formula & space group & case & theory & remark & work function [eV] \\
\hline
rhombohedral GeBiInTe4 & R3m & 2D slab, 2 layers & optB88-vdW & doubtful & 5.41 \\
niobium diselenide & - & As incorporated on the Se sublattice (As_Se) in a sheet, under -0.75% of biaxial strain in its plane, 12.5% As & r2SCAN & doubtful & 5.52 \\
titanium tribromide & - & Ru incorporated on the Ti sublattice (Ru_Ti) in a sheet, 1 in 8 & revPBE & - & 4.60 \\
rhombohedral Ge2SiC & R3m & (11-20) facet, 7.1 Å film & LDA & - & 4.65 \\
AlTaCSi & R3m & (11-20) surface, 9.2 Å film & r2SCAN & - & 4.13 \\
orthorhombic nickel germanide & - & (010) facet, 5.2 Å film & r2SCAN & - & 4.58 \\
HfTa2Ge6 & C222 & (001) surface, 6.8 Å film & r2SCAN & - & 4.47 \\
indium & - & (001)-oriented film, about 13 Å thick, with Pd for the outermost In & PBE & - & 4.15 \\
Sn3Ge3H2 & - & sheet & PBEsol & - & 4.32 \\
monoclinic Nb2W3 & C2/m & (110) facet, 12.8 Å film & AM05 & - & 3.85 \\
monoclinic CoNiSi4 & C2/m & (100) facet, 12.3 Å film & r2SCAN & - & 5.03 \\
NbWO4 & - & (100) film, about 10 Å thick ({110} on the underlying tetragonal axes), with S for the outermost O & PBEsol+D3(BJ)-ATM+SOC & - & 4.84 \\
WMo & Cmmm & (100) surface, 4.7 Å film & PBEsol & - & 4.22 \\
orthorhombic ordered Mg0.5Zn0.5O & Cmmm & (100) facet, 15.7 Å film & PBE+U & - & 5.84 \\
WMoO6 & Amm2 & sheet, 1 layer & PBEsol & doubtful & 8.02 \\
Sc3In & - & (111) film, about 8 Å thick, with Mg for the outermost In & PBEsol & - & 3.82 \\